At the r2SCAN+rVV10 level, Cs2I2K2S in #139 shows a volume of 48 Å³ per atom.